Calculated properties

WC run on tetragonal ordered In0.5Al0.5Ni (space group P4/mmm) finished: average DOS within approximately ±0.2 eV of the Fermi level = 0.451 states/eV per atom, average electron speed at the Fermi level = 6.349 10⁵ m/s
PBEsol run on tetragonal MgSc2Ir (space group P4/mmm), (110)-plane biaxial strain: +0.5% finished: average DOS within approximately ±0.2 eV of the Fermi level = 0.614 states/eV per atom, average electron speed at the Fermi level = 3.942 10⁵ m/s, E(ε) − E(0) = 0.261 meV per atom, average in-plane stress (tensile positive) = 0.555 GPa
SOGGA run on NbSiSe (space group P4/nmm), -0.8% biaxial strain in the (001) plane finished: average DOS within approximately ±0.2 eV of the Fermi level = 0.446 states/eV per atom
PBEsol run on tetragonal Sc5Cu4Al (space group P4/mmm), +4.5% axial strain along [100] at fixed cross-section finished: average DOS within approximately ±0.2 eV of the Fermi level = 0.733 states/eV per atom, E(ε) − E(0) = 13.39 meV per atom, uniaxial normal stress (compression negative) = 5.311 GPa
LDA run on hexagonal WGe2 (space group P6_222) finished: average DOS within approximately ±0.2 eV of the Fermi level = 0.267 states/eV per atom
MS-B86bl run on orthorhombic ordered Ta1.5Nb0.5WCu (space group Pmm2) finished: average DOS within approximately ±0.2 eV of the Fermi level = 0.854 states/eV per atom
HSE06 run on tetragonal TiAgGe2 (space group P4/nmm), in the HfAgGe2 lattice finished: average DOS within approximately ±0.2 eV of the Fermi level = 0.467 states/eV per atom, G_H = 43.73 GPa, polycrystalline Young's modulus (Hill) = 110.8 GPa, stiffness matrix element C11 = 134.0 GPa, stiffness matrix element C12 = 76.46 GPa, stiffness matrix element C13 = 47.04 GPa
HSEsol run on A15 Ti3Ir, +1% strain applied along the [001] axis finished: average DOS within approximately ±0.2 eV of the Fermi level = 0.783 states/eV per atom, E(ε) − E(0) = -0.453 meV per atom, uniaxial normal stress (compression negative) = -0.617 GPa
BEEF-vdW run on orthorhombic Cu2CdGeSe2Te2 (space group Fmm2), -2.4% strain applied along the [100] axis finished: average DOS within approximately ±0.2 eV of the Fermi level = 0.082 states/eV per atom, E(ε) − E(0) = 2.693 meV per atom, uniaxial normal stress (compression negative) = -1.284 GPa
LDA+SOC run on rhombohedral AlSb (space group R-3m) finished: average DOS within approximately ±0.2 eV of the Fermi level = 0.529 states/eV per atom, average electron speed at the Fermi level = 13.12 10⁵ m/s
PBEsol run on cubic perovskite BaNbO3 (space group Pm-3m), (110)-plane biaxial strain: -1% finished: average DOS within approximately ±0.2 eV of the Fermi level = 0.239 states/eV per atom, E(ε) − E(0) = 2.891 meV per atom, average in-plane stress (tensile positive) = -3.312 GPa
mBEEF run on monoclinic Rh3Ni4 (space group C2/m) finished: average DOS within approximately ±0.2 eV of the Fermi level = 1.547 states/eV per atom
BEEF-vdW run on orthorhombic Sr4AgCu3 (space group Pmm2), -1% strain applied along the [100] axis finished: average DOS within approximately ±0.2 eV of the Fermi level = 0.574 states/eV per atom
PBEsol run on Ta3NbRu3Co (space group Amm2) (remark: doubtful: the average over energy may be far from the value at the Fermi level itself, and can even change the other way) finished: average DOS within approximately ±0.2 eV of the Fermi level = 0.926 states/eV per atom
rSCAN run on monoclinic InGa4P2N2Sb (space group Cm), pressure: 5 GPa finished: average DOS within approximately ±0.2 eV of the Fermi level = 0.102 states/eV per atom
PBEsol run on monoclinic HFeOSe (space group Pm), (010)-plane biaxial strain: -3% finished: average DOS within approximately ±0.2 eV of the Fermi level = 0.481 states/eV per atom, maximum spin magnetic moment on a single atom = 2.730 μB, E(ε) − E(0) = 6.350 meV per atom, average in-plane stress (tensile positive) = -2.678 GPa
LDA run on rhombohedral MgLa2CrO6 (space group R-3) finished: average DOS within approximately ±0.2 eV of the Fermi level = 0.509 states/eV per atom, spin polarization ratio near the Fermi energy = 100 %, maximum spin magnetic moment on a single atom = 1.531 μB
PBEsol+SOC run on orthorhombic MnMoPtNi (space group Pmmm) (remark: doubtful) finished: average DOS within approximately ±0.2 eV of the Fermi level = 0.865 states/eV per atom, maximum spin magnetic moment on a single atom = 2.424 μB, largest single-atom μ_orb (magnitude) = 0.035 μB
LDA (VWN)+SOC run on Sc3Co2Zn (space group P4/mmm) (remark: not the ground state; doubtful) finished: average DOS within approximately ±0.2 eV of the Fermi level = 0.656 states/eV per atom
HSEsol run on hexagonal Ti4InN2S (space group P-6m2), (11-20)-plane biaxial strain: -2.4% finished: average DOS within approximately ±0.2 eV of the Fermi level = 0.368 states/eV per atom, E(ε) − E(0) = 18.79 meV per atom, average in-plane stress (tensile positive) = -10.19 GPa
HLE17 run on trigonal CoNiCuAl2 (space group P3m1), pressure: 6 GPa finished: average DOS within approximately ±0.2 eV of the Fermi level = 0.509 states/eV per atom
AM05 run on Zr2Sn (space group P63/mmc) finished: average DOS within approximately ±0.2 eV of the Fermi level = 0.446 states/eV per atom
WC run on cubic WCoSi (space group F-43m) finished: average DOS within approximately ±0.2 eV of the Fermi level = 1.389 states/eV per atom, average electron speed at the Fermi level = 2.254 10⁵ m/s
rev-vdW-DF2 run on diamond cubic Sn, strained +4.5% in shear between [001] and [110] finished: average DOS within approximately ±0.2 eV of the Fermi level = 0.098 states/eV per atom, E(ε) − E(0) = 4.728 meV per atom, shear stress τ = 1.015 GPa
WC run on tetragonal Hf2VRu (space group P4/mmm) (remark: not the ground state) finished: average DOS within approximately ±0.2 eV of the Fermi level = 1.166 states/eV per atom, average electron speed at the Fermi level = 2.804 10⁵ m/s, spin polarization ratio near the Fermi energy = -21.80 %, maximum spin magnetic moment on a single atom = 1.340 μB
r²SCAN run on rhombohedral Sc2TiInO6 (space group R3) finished: average DOS within approximately ±0.2 eV of the Fermi level = 0.353 states/eV per atom, spin polarization ratio near the Fermi energy = 100 %, maximum spin magnetic moment on a single atom = 0.784 μB
rSCAN run on hexagonal WN (space group P6_3/mmc) finished: average DOS within approximately ±0.2 eV of the Fermi level = 0.489 states/eV per atom
PBEsol run on tetragonal Y2FeAu (space group P4/mmm) (remark: doubtful) finished: average DOS within approximately ±0.2 eV of the Fermi level = 1.033 states/eV per atom, average electron speed at the Fermi level = 3.311 10⁵ m/s, maximum spin magnetic moment on a single atom = 1.512 μB, E_MCA (positive: easy axis, negative: easy plane) = -0.252 meV per atom
HSE06 run on hexagonal YScCTe (space group P6_3mc), in the YScCSe lattice finished: average DOS within approximately ±0.2 eV of the Fermi level = 0.097 states/eV per atom
SCAN+rVV10 run on tetragonal WFe3Si2 (space group P4/mmm), pressure: 3 GPa finished: average DOS within approximately ±0.2 eV of the Fermi level = 0.360 states/eV per atom
AM05 run on Rh (space group Fm-3m), -1% biaxial strain in the (110) plane finished: average DOS within approximately ±0.2 eV of the Fermi level = 1.249 states/eV per atom, average electron speed at the Fermi level = 6.319 10⁵ m/s, E(ε) − E(0) = 5.784 meV per atom, average in-plane stress (tensile positive) = -6.629 GPa
PBEsol run on orthorhombic ordered In0.5Ga0.5B2 (space group Immm) finished: average DOS within approximately ±0.2 eV of the Fermi level = 0.210 states/eV per atom